First-principles data

At the DFT-r2SCAN level, PbLaGaS4 (P21) shows a density of 4.89 g/cm³, an energy above competing phases of 31 meV/atom and a cohesive energy of 4.43 eV/atom.
According to r2SCAN+rVV10, CsTlSeS$_{2}$ (Cc) has a density of 5.31 g/cm³, an energy above competing phases of 48 meV/atom and a cohesive energy of 3.04 eV/atom.
According to DFT-r2SCAN, Pt$_{2}$Ga$_{3}$ (P-3m1) has a density of 12.17 g/cm³, an energy above competing phases of 20 meV/atom, a cohesive energy of 4.62 eV/atom and a states at Fermi level of 0.25 per eV per atom.
At the DFT-r2SCAN level, CsAs2F7 (C2) shows a density of 3.49 g/cm³, an energy above competing phases of 18 meV/atom and a cohesive energy of 3.71 eV/atom.
At the DFT-r2SCAN level, K$_{2}$LaAu$_{2}$Se$_{2}$ (R-3m) shows a density of 5.90 g/cm³, an energy above competing phases of 53 meV/atom, a cohesive energy of 3.80 eV/atom and a states at Fermi level of 0.06 per eV per atom.
According to r2SCAN+rVV10, chalcopyrite zinc silicon diphosphide has a density of 3.44 g/cm³, an energy above competing phases of -161 meV/atom and a cohesive energy of 3.79 eV/atom. Measurements on ZnSiP2 (I-42d) find a density of 3.39 g/cm³ (X-ray).
According to DFT-r2SCAN, CaSi2B2O8 (Pnma) has a density of 2.99 g/cm³, an energy above competing phases of -13 meV/atom and a cohesive energy of 6.57 eV/atom. In experiments on CaSi2B2O8 (Pnma), the density is 3 g/cm³ (danburite, 298 K, specific gravity).
At the r2SCAN+rVV10 level, LaZn2P2 (P-3m1) shows a density of 5.56 g/cm³, a cohesive energy of 3.79 eV/atom and a states at Fermi level of 0.376 per eV per atom.
According to DFT-r2SCAN, TlPb$_{4}$CuTe$_{5}$ (I-4) has a density of 7.86 g/cm³, an energy above competing phases of 41 meV/atom and a cohesive energy of 2.99 eV/atom.
At the r2SCAN+rVV10 level, K$_{2}$Na(BF$_{4}$)$_{3}$ (P-3c1) shows a density of 2.39 g/cm³, an energy above competing phases of 40 meV/atom and a cohesive energy of 5.03 eV/atom.
According to DFT-r2SCAN, ZrPtSi (F-43m) has a density of 9.17 g/cm³, an energy above competing phases of 94 meV/atom and a cohesive energy of 6.49 eV/atom.
According to DFT-PBEsol, CsFe$_{2}$As$_{2}$ (I4/mmm) has a density of 6.27 g/cm³ and a states at Fermi level of 0.51 per eV per atom.
According to DFT-r2SCAN, Na$_{2}$TiN$_{2}$ (Ibam) has a density of 2.76 g/cm³ and a cohesive energy of 4.18 eV/atom.
At the r2SCAN+D4 level, Cu$_{4}$SI$_{2}$ (P-3m1) shows a density of 6.14 g/cm³ and an energy above competing phases of 67 meV/atom.
According to r2SCAN+rVV10, Hf$_{3}$ZnN (Cmcm) has a density of 12.65 g/cm³, an energy above competing phases of -48 meV/atom, a cohesive energy of 6.32 eV/atom and a states at Fermi level of 0.61 per eV per atom.
According to DFT (LDA), Li3In (P4/mmm) has a density of 3.30 g/cm³ and a states at Fermi level of 0.40 per eV per atom.
According to DFT-r2SCAN, Sc$_{3}$Al$_{2}$C$_{2}$PO$_{2}$ (R-3m) has a density of 3.56 g/cm³, a cohesive energy of 6.15 eV/atom and a states at Fermi level of 0.086 per eV per atom.
At the DFT-r2SCAN level, SrPt2Ga2 (I4/mmm) shows a density of 10.21 g/cm³, an energy above competing phases of 35 meV/atom, a cohesive energy of 4.67 eV/atom and a states at Fermi level of 0.47 per eV per atom.
According to DFT-r2SCAN, Na$_{6}$ZrO$_{5}$ (I4mm) has a density of 3.23 g/cm³, an energy above competing phases of 13 meV/atom and a cohesive energy of 4.27 eV/atom.
At the r2SCAN+rVV10 level, Rb$_{2}$AuP (Cmcm) shows a density of 5.47 g/cm³, an energy above competing phases of -56 meV/atom and a cohesive energy of 2.81 eV/atom.
According to DFT-r2SCAN, Li$_{2}$ZnSi (P6$_{3}$/mmc) has a density of 2.85 g/cm³, an energy above competing phases of -46 meV/atom, a cohesive energy of 2.64 eV/atom and a states at Fermi level of 0.09 per eV per atom.
At the DFT-r2SCAN level, Rb2PtF6 (P-3m1) shows a density of 5.45 g/cm³, an energy above competing phases of -73 meV/atom and a cohesive energy of 3.77 eV/atom.
At the DFT-r2SCAN level, RbKPdP$_{2}$ (Cmcm) shows a density of 3.59 g/cm³, an energy above competing phases of -12 meV/atom and a cohesive energy of 3.14 eV/atom.
At the r2SCAN+rVV10 level, La2Os2I (P63/mmc) shows a density of 9.10 g/cm³, a cohesive energy of 6.08 eV/atom and a states at Fermi level of 1.162 per eV per atom.